Calculated properties

crystal, space group, functional, result
Y₄Te₃S₄, "C2/m, #12", hybrid DFT (HSE06), theoretical smallest valence-to-conduction band separation at the same k-point 2.10 eV; theoretical band gap including spin-orbit coupling 2.01 eV; theoretical minimum direct band gap with spin-orbit coupling 2.03 eV
AuAlTe₂, "Cc, #9", r2SCAN+rVV10, Te 5p-band center vs. VBM (occupied states) -2.95 eV